formula; symmetry; case; method; remark; result
CaAg2O4; #88; Cu substitutional on Ag, 1 in every 8 substituted; PBEsol; -; substitutional energy -1.02 eV
Co2Pt2Cu; #44; -; PBEsol; without LO-TO splitting; highest optical phonon frequency at Γ 253 cm-1
Hf3Cr2C2N3; #160; -; PBEsol; -; "density of states within about 0.4 eV of the Fermi energy 0.463 states/eV per atom; spin polarization around the Fermi energy 39.99 %; max. atomic spin moment ms 1.722 μ_B"
BaRh3B2; #191; Fe substitutional on Rh, 1 in every 18 substituted; MACE-MPA-0 (machine-learned potential); -; substitutional energy 1.22 eV
In2Al6As3Sb5; R3m; neutral Al vacancy (site 4 of 6), 48-atom cell; PBEsol; -; "average nearest-neighbor outward relaxation at the defect site -0.196 Å; maximum host-atom displacement 0.768 Å"
(0001)-oriented Ti4Co3 surface; #176; slab thickness = 8.4 Å; vdW-DF-cx; -; electron work function 3.59 eV
Te2SeO7; #31; 2D form, 1 ML; PBEsol+D3; -; VBM depth below vacuum 7.83 eV
ScCoAl5; P4/mmm; neutral Al-on-Sc antisite, 28-atom cell, from the pure elements; rMS-RPBEl; -; defect formation enthalpy ΔHf 2.69 eV
LaRu2GeSi; #107; neutral antisite Ge on the Si sublattice, simulation box of 25 atoms; HSE06; -; density of states within about 0.4 eV of the Fermi energy 0.350 states/eV per atom
Eu2Mg4SiGe3; Amm2; -; PBEsol; -; total magnetic moment per atom 1.40 μ_B/atom
BaMoF6; -; (11-20) thin film, film thickness ~11 Å, plane indexed on the ordered lattice, H replacing the outermost F atoms; HSE06; -; electron affinity 5.25 eV
Ta3TeI7; #186; -; rVV10; -; V/N 32.8 A^3/atom
La2BiS; #166; -; BLYP; -; density of states within about 0.4 eV of the Fermi energy 0.494 states/eV per atom
(0001)-oriented MgGa2 surface; #194; slab thickness = 3.4 Å; r2SCAN; -; surface energy 1.54 J/m²
NbW3S7Se; #156; neutral interstitial S, 36-atom cell, μi = μi(pure element); rev-vdW-DF2; doubtful: the cells may differ in a second way, such as a distortion that only some of them made, so their differences needn't come from the stated change; defect formation enthalpy ΔHf 1.80 eV
BGe5N8; #1; small pair separation; PBEsol; doubtful: the reference from which the result counts may be unsound; E_int of the pair (< 0 for attraction) 0.082 eV